compound	symmetry	case	theory	computed lowest direct bandgap [eV]	observed
trigonal BiGaCsH	P3m1	(11-20) facet, 9.1 Å slab	AM05	1.187	-
Sb6SeTe8	C2/m	sheet, 2 layers	HSE06+D3	0.762	-
CsIF6	R-3	(11-20) surface, 12.2 Å film	r²SCAN	4.372	-
Mg2TaN3	-	(100) film, about 10 Å thick ({11-20} on the underlying hexagonal axes), with Ca for the outermost Mg	HSE06	2.662	-
rhombohedral zinc telluride	R-3m	two-dimensional crystal, layer number N = 1	rVV10	0.696	bulk ZnTe (cubic, F-43m): band gap 2.26 eV (300 K)
K3InBr4	I4/mmm	(100) surface, 9.8 Å film	r2SCAN+D3(BJ)-ATM	2.895	-
tetragonal Al2Ga2InP5	I-4m2	(100) facet, 3.9 Å slab	HSE06	2.579	-
orthorhombic Sn3GeO8	Immm	-	HSE06	2.978	-